{"formula": "low-cristobalite SiO2(101) (single-silanol coverage: 4.9 nm⁻²)", "case": "band of the C-C stretch of CH2 bonded to two C (mixed with the skeletal bend at CH2 bonded to two C; C-C stretch of CH2 bonded to C and N; one mode per cell) at the reacting site after the step O-H* + SiMe3(NC4H8) → O-SiMe2(NC4H8)* + CH4, 1.6 nm² cell", "xc": "rev-vdW-DF2", "remark": "not checked against measurements; the product may have lower forms", "per-cell infrared absorption intensity for light polarized normal to the surface [km/mol]": 13}